{"compound": "α-manganese telluride", "space_group": "P6_3/mmc", "method": "PBEsol with ACBN0's U's", "theoretical band gap by ACBN0 [eV]": 1.24, "measured": "band gap = 1.27 eV (NiAs type)"}